PBEsol run on TiTaB3 (001) surface in Cmcm, #63, 7.7 Å thin film finished: calculated energy gap = 0.00 eV
r²SCAN run on HfZn3Ga3 in R-3m finished: calculated energy gap = 0.00 eV